Formula & Symmetry & System & Method & Tensile surface stress averaged over directions [N/m] \\
\hline
(111)-oriented ScRhAu$_2$ surface & P4/mmm & ScRhAu$_2$-terminated, with ScRhAu$_2$ beneath & r2SCAN meta-GGA & 2.6 \\